At the rev-vdW-DF2 level, the reaction Si2H6* + Cl* → SiH3SiH2* + HCl* on Si/Ti-terminated Ti5Si3(0001) (remark: this method missed its lab check; the program warned about an electronic state; a much lower path may exist) shows a ΔE‡ from the separately adsorbed reactants of 3.21 eV.

At the HSE06 on r2SCAN geometries level, an O atom (neighbours Zn at 1.88 Å (which has 4 O), Zn at 1.91 Å (3 O), Zn at 1.97 Å (4 O); 2.32 Å from the defect) at an O vacancy with one H 3.4 Å away (charge -1; as H on metal; the missing O was bonded to 4 Zn; the metals nearest to the vacant site are In at 1.8 Å, Zn at 1.9 Å, Zn at 1.9 Å, Zn at 2.7 Å and Zn at 3.1 Å) in amorphous In-Zn oxide (In:Zn = 1:3) (remark: such values missed their lab check; a learned potential made the glass; it may ionize in a larger cell; metals trap two of the electrons, and in HSE06 such forms are almost never as stable as charge +1; the sign means little, as η is near 1) shows a ¹⁷O quadrupolar coupling constant C_Q of 5.23 MHz and a quadrupole asymmetry parameter η of 0.87.

At the transition-state theory on RPBE//r2SCAN+rVV10 level, the etch step (*N)2(*NH)SiF + HF(g) + MeOH(g) → (*N)2SiF2···*NH2 + CH3OH(g) (HF adding across the Si-N back bond (to *NH), with MeOH as the proton's relay) on β-Si₃N₄(0001) with a mixed termination of 6.0 NH₂ nm⁻² and 6.0 NH nm⁻² (in-plane cell area of 1.50 nm²) (remark: r2SCAN+rVV10 missed its lab check on barriers; a higher saddle may lie on the way) shows a log10 of the rate constant in s⁻¹ for reaction from the adsorbed state at 25 °C of -11.1, a log10 of the rate constant in s⁻¹ for reaction from the adsorbed state at 250 °C of -1.3 and a log10 of the rate constant in s⁻¹ for reaction from the adsorbed state at 600 °C of 4.0.

According to PBEsol ΔSCF on r2SCAN+rVV10 geometries, a C atom (bonded to H, 2 C and Co; one of 4 alike) of intact adsorbed CoCp2 on bare (110) face of RuAl (adsorption density 1.00 nm⁻²) (remark: its lab check passed, but had no case like this; partly dissociated, with a bond stretched by over 18%; may be in another magnetic state; at best metastable, as a reacted form is lower) has a C 1s binding energy (referenced to the Fermi level, calibrated to one measured line) of 284.05 eV.

According to TASK, near-interface H interstitial in SiO₂/Si(111) (on the a-SiO₂ side, 2.0 Å from interface 1, bonds: 1 O at charge +1, 1 Si at charge -1) (remark: one site in one model; one charge is only metastable; its rebonding leaves an atom further out short of a bond; the defect moves or rebonds away from this site; the same calculation in HSE06 missed its lab check) has a thermodynamic transition level ε(+1/0) relative to the Si valence band maximum of -0.43 eV.

At the PBEsol on r2SCAN geometries level, Ir migration by the vacancy mechanism in NiAl (Pm-3m) (on Ni's site, paired with a vacancy of Ni) (remark: not checked against measurements; activation energies built on it missed their lab check) shows an activation energy for migration in three dimensions of 3.35 eV and a highest saddle-point energy for solute jumps, relative to the most stable solute–vacancy pair of 3.35 eV.

According to r2SCAN on r2SCAN+rVV10 geometries, intact adsorbed Ga2Cl6 on low-cristobalite SiO₂ (101) facet terminated by single silanols at 4.9/nm² (adsorption density 0.61 nm⁻²) (remark: partly dissociated, with a bond stretched by over 18%) has an adsorbate-induced VL shift vs. the surface before adsorption of 0.46 eV.

At the harmonic transition-state theory on rev-vdW-DF2 level, the surface reaction HCOOH(ad) → CHOH(ad) + O(ad) on ethylbenzene-modified Ru(101̄5) (1.8 molecules nm⁻²) (1.69 nm² cell, PhEt: ethylbenzene) (remark: this method missed its lab check on clean surfaces' barriers; any barrier to entering the layer is left out) shows a log10 of the reactive sticking probability at 300 °C, assuming no blocking by the layer of -0.3.

At the DD-PBE0 on HSE06 geometries level, the (Be_Ga + Ca_Ga) complex in β-Ga₂O₃ (charge -1, spin 1/2, on the Ga site with 4 O at a mean 1.84 Å and the Ga site with 6 O at a mean 2.00 Å, about C1 symmetry, nucleus: Ga with 6 O at 1.92 to 2.08 Å, 4.0 Å from the atom with the most spin) shows a ⁶⁹Ga quadrupole coupling constant of 10.5 MHz and a spin density integrated over the atom's Voronoi cell of 0.000 electrons.

According to PBEsol ΔSCF on HSE06 geometries, an O atom (bonded to 1 Si at 1.60 Å and 1 Hf at 1.97 Å with an angle of 136°; 2.5 Å from the defect's centre; 0.8 Å into the amorphous SiO2 from the interface) at interstitial H (charge -1; 1.5 Å into the amorphous SiO2 from the interface) in a stack of (001)-oriented monoclinic HfO₂ on amorphous SiO₂ (remark: atoms' shifts narrowly missed their lab check; one small model of the interface; atoms move off their sites; includes this model's interface dipole) has an O 1s core-level shift relative to the mean binding energy inside the defect-free monoclinic HfO₂ of -0.48 eV, an initial-state binding-energy shift ΔE_init of O 1s w.r.t. the interior average of pristine monoclinic-phase HfO₂ of -1.21 eV and a core-hole screening contribution to the O 1s binding energy shift, referenced to the average over interior sites of defect-free m-HfO₂ of 0.73 eV.

According to DD-PBE0 on HSE06 geometries, the (Hf_Al + Hᵢ) complex in AlN (charge +1, spin 1/2, about Cs symmetry, nucleus: N with 3 Al at 1.90 to 1.92 Å and 1 Hf at 2.06 Å, 2.19 Å from the atom with the most spin) (remark: this charge is never the stable one) has a ¹⁴N Fermi contact hyperfine constant of 6.58 MHz, a ¹⁴N dipolar HFCC A_dip (A∥ = A_iso + 2A_dip) of 3.05 MHz, a ¹⁴N NQCC of -0.79 MHz and a spin density integrated over the atom's Voronoi cell of 0.052 electrons.

According to r2SCAN+rVV10//rev-vdW-DF2, adsorbed CH₂OH on Mo(110) with preadsorbed Cl at 5.3 atoms/nm² (A = 1.12 nm²) (remark: the same calculation in rev-vdW-DF2 missed its lab check on clean surfaces; the layer rearranges into a higher form than its reference, and a lower one may exist) has an E_form (ref. CH₄(g), H₂O(g), H₂(g)) of 1.17 eV and a shift in adsorption energy vs. the clean surface (positive if weaker) of 0.71 eV.

At the r2SCAN ΔSCF on r2SCAN+rVV10 geometries level, a C atom (bonded to 3 H and B) of intact adsorbed BMe3 on bare (100) face of TiN (adsorption density 0.86 nm⁻²) (remark: its lab check passed, but had no case like this; the hole is probably overscreened in this small cell) shows a C 1s binding energy (referenced to the Fermi level, calibrated to one measured line) of 284.74 eV.

At the r2SCAN with half a core hole level, an O atom (neighbours Ga at 1.89 Å (which has 5 O), Zn at 1.90 Å (4 O), Zn at 1.91 Å (5 O); 3.95 Å from the defect) at an O vacancy (charge 0; the missing O was bonded to 1 In and 3 Zn; nearest metals Zn at 1.5 Å, In at 1.9 Å, Zn at 2.3 Å, Zn at 2.5 Å and Zn at 3.7 Å) in amorphous InGaZnO_x (In/Ga/Zn molar ratio 2/1/2) (spectral broadening 1 eV, measured ZnO peak used as the energy calibration standard) (remark: not checked against measurements; a learned potential made the glass) shows a peak absorption cross section at the oxygen K edge (1st peak out of 5) of 1.07 Mb, an O K-edge XAS peak cross-section (peak 2 of 5) of 0.82 Mb, an O K-edge XAS peak height (absolute cross section, 3rd of 5 peaks) of 0.69 Mb, a photoabsorption cross-section σ at O K-edge peak 4 of 5 of 0.67 Mb and a photoabsorption cross-section σ at O K-edge peak 5 of 5 of 0.48 Mb.

At the harmonic transition-state theory on optB88-vdW//rev-vdW-DF2 level, the reaction Cu(dmap)2* → Cu(dmap)* + dmap* on Al-terminated θ-CuAl2(001) (dmap: 1-dimethylamino-2-propoxide) (remark: the same calculation in rev-vdW-DF2 missed its lab check on barriers; a bond is so stretched that an adsorbate may be little more than its pieces) shows a log10(k_f/s⁻¹) at 200 °C of 11.0, a log10(k_f/s⁻¹) at 300 °C of 11.3 and a log10(k_f/s⁻¹) at 400 °C of 11.5.

According to PBEsol on r2SCAN geometries, an interstitial Ir atom in a-SiOₓ (x = 1.5) (net charge +2, Fermi energy at midgap, cell average over ground-state sites) (remark: not checked against measurements; the glass is a bond-switching model; the glass settled further in some cells) has a solution energy referenced to bulk Ir of 4.22 eV and a solution energy relative to a free iridium atom of -4.15 eV.

According to DD-r2SCAN, the (La_Zr + Ti_Hf) complex in ZrHfO₄ (Pc) (alloy with ordered site occupancies, energetically preferred defect structure taken separately for each charge) (remark: its two charges lie on unlike sites or axes; not checked against measurements) has a trap level E_t − E_v (1−/2−) of 4.22 eV, a pressure derivative of the (-1/-2) level position above the valence-band maximum of 22 meV/GPa and a pressure derivative of the (-1/-2) level depth below the conduction-band minimum of -8 meV/GPa.

According to DFT (r2SCAN), the (As_Ga + C_As) complex in GaAs (most stable geometry for each charge state) has a trap level E_t − E_v (1+/0) of 0.42 eV, a pressure derivative of the (+1/0) level position above the valence-band maximum of 20 meV/GPa and a pressure derivative of the (+1/0) level depth below the conduction-band minimum of 91 meV/GPa.

According to DD-RSH-CAM, interstitial C in Al2SbAs (P-4m2) (an ordered alloy) (remark: a lower state may be missing; this method missed its lab check on levels) has a zero-phonon line for hole capture in charge state -1 of 0.97 eV, a relaxation energy E_rel (hole capture, initial charge -1) of 0.38 eV, an avg. phonon energy (h⁺ capture at q = -1) of 34 meV, a classical barrier ΔE_b for non-radiative hole capture in the -1 charge state of 0.23 eV, an emission peak energy for radiative hole capture in charge state -1 of 0.59 eV and a luminescence band width at 300 K for capture of a hole by the defect with charge -1 of 0.35 eV.

At the DFT (r2SCAN) level, the (Zn_Ga + V_Ga) complex in GaN (total magnetic moment 2 μB for q = -2 and 1 μB for q = -3, metastable configuration at q = -3) (remark: the pair isn't bound at some charges; this method missed its lab check) shows a trap level E_t − E_v (2−/3−) of 1.73 eV and a trap depth E_c − E_t (2−/3−) of 0.64 eV.

At the r2SCAN+rVV10//rev-vdW-DF2 level, the dissociation of adsorbed RhCl(PF₃)₂ into adsorbed Rh(PF₃)₂ and Cl on Al-precovered Rh(211) (5.6 Al atoms per nm²) (A = 1.78 nm²) (remark: the same calculation in rev-vdW-DF2 missed its lab check on clean surfaces' barriers; an adsorbed state may be short-lived; it may split as it lands; the slab's lower magnetic state isn't used) shows a reaction barrier measured from the adsorbed reactant of 0.03 eV.

According to RPBE//rev-vdW-DF2, the surface step H₂O₂* + Cl* → OOH* + HCl* on an Ir(111) slab carrying 7.8 preadsorbed Cl atoms per nm² (A = 1.03 nm²) (remark: the layer rearranges into a higher form than its reference, and a lower one may exist; the barrier may be too high, as the path starts above the reactants' lowest state; the saddle has no imaginary mode on a rigid slab; the search may have missed a lower arrangement of the layer; the saddle is mainly another motion than the bond's breaking; a reactant or product has no intact minimum) has a ΔE‡ from the separately adsorbed reactants of 1.16 eV.

At the HSE06 on r2SCAN geometries level, an O atom (bonded to 2 In and 2 Ga; to 1 In and 2 Ga without the defect; 2.47 Å from the defect) at interstitial H (charge -1; as H on metal; nearest metals Ga at 1.7 Å, In at 2.0 Å, Ga at 2.6 Å, In at 3.6 Å and Ga at 3.7 Å) in a-InGaO (In:Ga = 3:1) (remark: such values missed their lab check; a learned potential made the glass; usually not the lowest form at this charge) shows a ¹⁷O quadrupolar coupling constant C_Q of 3.06 MHz.

At the rev-vdW-DF2 level, the reaction TiF4(g) + 7/2 SiCl4(g) + 15/2 H2(g) → TiSi2(s) + SiHF3(g) + 1/2 SiF2(g) + 14 HCl(g) (remark: this method missed its lab check, putting depositions too far uphill) shows a reaction energy (electronic) of 10.21 eV, a Gibbs reaction energy at 200 °C, all gases at 1 bar each of 7.39 eV, a Gibbs reaction energy at 300 °C, all gases at 1 bar each of 6.79 eV and a Gibbs reaction energy at 400 °C, all gases at 1 bar each of 6.19 eV.